Simulation summary

compound  space group  case  functional  remark  result
Pnma YF3(010)/P42/mnm TiO2(110) interface  -  -  r2SCAN+rVV10  -  work of separation 0.839 J/m²; shortest distance across 1.96 Å; interface dipole -0.598 eV
GaAs0.25Sb0.75/In0.1875Al0.8125As interface, strained to InP (001)  -  -  HSE06 + spin-orbit coupling  -  electron barrier from the first layer into the second 0.0986 eV; hole barrier from the first layer into the second 1.02 eV; computed first layer's gap 0.634 eV; computed second layer's gap 1.75 eV
P42/mnm IrO2(110)/P42/mnm SnO2(100) interface  -  -  r2SCAN+rVV10  -  shortest distance across 2.06 Å; interface dipole -0.744 eV
Im-3m K(110)/I4/mcm Mo5Si3(101) interface  -  -  r2SCAN+rVV10  -  work of separation 1.13 J/m²; shortest distance across 3.14 Å; contact potential -2.12 eV
F-43m AlSb(110)/I-42d AgGaS2(101) interface  -  -  r2SCAN+rVV10  -  work of separation 0.888 J/m²; shortest distance across 2.29 Å; interface dipole -0.152 eV
P63mc BeO(10-10)/P4/mmm Ca3BN3(100) interface  -  -  r2SCAN+rVV10  -  work of separation 1.39 J/m²; shortest distance across 1.61 Å; interface dipole 1.12 eV
Fm-3m Au(100)/Pm-3m MgAu(100) interface  -  -  r2SCAN+rVV10  -  work of separation 2.59 J/m²; shortest distance across 2.61 Å; contact potential 1.73 eV
Al0.25Ga0.75N/In0.1875Ga0.8125N interface, strained to ZnO (0001)  -  -  HSE06 + spin-orbit coupling  this method failed a lab check: barrier for holes  hole barrier from the first layer into the second -0.308 eV
Fm-3m MgSe(100)/F-43m GaN(110) heterointerface  -  -  r2SCAN+rVV10 with HSE06 band edges  -  valence offset (film less substrate) 1.20 eV; conduction offset (film less substrate) 0.736 eV
PtS2 on MoSSe  -  -  HSE06 with r2SCAN's spin-orbit shift  -  computed lower sheet's gap 1.94 eV; computed upper sheet's gap 2.62 eV
P42/mnm MgF2(110)/Pnma SrY2O4(100) interface  -  -  r2SCAN+rVV10  -  work of separation 0.492 J/m²; shortest distance across 1.95 Å; interface dipole 1.24 eV
KNbO3/AgNbO3 interface, strained to KTa0.5Nb0.5O3 (001)  -  -  a dielectric-dependent hybrid + spin-orbit coupling  this method failed a lab check: barrier for electrons  electron barrier from the first layer into the second 0.0188 eV
ZnIn2SnO6  Ibca  -  r2SCAN  -  volume 12.4 Å³/atom
Fm-3m MgO(100)/R3m GeTe(11-20) heterointerface, fit 2  -  -  r2SCAN+rVV10 with HSE06 band edges  -  valence offset (film less substrate) -1.84 eV; conduction offset (film less substrate) 4.15 eV
Ca dissolved in Cu at 600 K  -  -  r2SCAN  -  free energy of segregation to grain boundaries -1.34 eV; segregation energy at the deepest site -1.51 eV; volume added per dissolved atom 14.2 Å³
Fm-3m CaS(100) on P21/m HfSe3(001)  -  -  r2SCAN+rVV10  -  work of separation 0.309 J/m²; shortest distance across 3.41 Å; interface dipole -0.189 eV
I4/mcm Ta2Si(101)/Pmc21 AlGaN2(110) [wurtzite (10-10)] interface  -  -  r2SCAN+rVV10  -  shortest distance across 1.87 Å; interface dipole -0.0770 eV
Al0.25Ga0.75As/In0.125Ga0.875As on GaAs(001)  -  -  HSE06 + spin-orbit coupling  -  electron barrier from the first layer into the second -0.330 eV; hole barrier from the first layer into the second -0.204 eV; computed first layer's gap 1.62 eV; computed second layer's gap 1.09 eV
P63/mmc Sr(10-10) on F-43m BN(110)  -  -  r2SCAN+rVV10 with HSE06 band edges  this method failed a lab check: a barrier's change between two metals on one substrate  electron barrier 1.79 eV; hole barrier 4.00 eV
Fm-3m NaF(100) on Ia-3 Sc2O3(100), fit 2  -  -  r2SCAN+rVV10  -  work of separation 0.927 J/m²; shortest distance across 2.06 Å; interface dipole -0.959 eV
Fm-3m PtIn2(111)/P63/m Si3N4(0001) interface  -  -  r2SCAN+rVV10 with HSE06 band edges  this method failed a lab check: a barrier's change between two metals on one substrate  electron barrier 5.01 eV; hole barrier 0.783 eV
Pm-3m ZrRh3(100)/Pnma SrHfO3(010) interface  -  -  r2SCAN+rVV10 with HSE06 band edges  this method failed a lab check: a barrier's change between two metals on one substrate  electron barrier 2.28 eV; hole barrier 3.46 eV
Fm-3m Au(100) on Im-3m W(100), fit 3  -  -  r2SCAN+rVV10  -  work of separation 3.64 J/m²; shortest distance across 2.65 Å; contact potential 0.701 eV
R-3m Sr3P2O8(0001)/Fddd RuAl2(001) interface  -  -  r2SCAN+rVV10  -  work of separation 0.595 J/m²; shortest distance across 1.89 Å; interface dipole -3.13 eV
β-Ga2O3/β-Al1.25In0.25Ga0.5O3 on β-Ga2O3(010)  -  -  a dielectric-dependent hybrid + spin-orbit coupling  this method failed a lab check: barrier for holes  hole barrier from the first layer into the second 0.127 eV
Pm-3m LaZn(100) on Pnma SrSnO3(010)  -  -  r2SCAN+rVV10 with HSE06 band edges  this method failed a lab check: a barrier's change between two metals on one substrate  electron barrier -0.0833 eV; hole barrier 3.66 eV
Fm-3m LiF(100) on F-43m ZnTe(100)  -  -  r2SCAN+rVV10 with HSE06 band edges  -  valence offset (film less substrate) -5.50 eV; conduction offset (film less substrate) 4.31 eV
P63/mmc Zr3Al3C5(0001)/Fm-3m K2Te(111) interface  -  -  r2SCAN+rVV10 with HSE06 band edges  this method failed a lab check: a barrier's change between two metals on one substrate  electron barrier -0.0917 eV; hole barrier 2.87 eV
double perovskite Ca2MgTeO6  -  partner: Ag(111), face: (0 0 1)  r2SCAN  -  work of adhesion to Ag(111) by r2SCAN 0.39 J/m²; wetting ratio with Ag(111) by r2SCAN 0.21; energy of the interface with Ag(111) by r2SCAN 2.05 J/m²
stack of two PtTe monolayers  -  -  r2SCAN+rVV10  this method failed a lab check: work of separation  work of separation 0.709 J/m²
P21/m Pt6Si5(001)/P42/mnm TiO2(100) interface  -  -  r2SCAN+rVV10 with HSE06 band edges  this method failed a lab check: a barrier's change between two metals on one substrate  electron barrier 0.469 eV; hole barrier 2.91 eV
PbZr0.5Ge0.5O3/NaSbO3 interface, strained to SrTiO3 (001)  -  -  a dielectric-dependent hybrid + spin-orbit coupling  this method failed a lab check: barrier for electrons  electron barrier from the first layer into the second -1.49 eV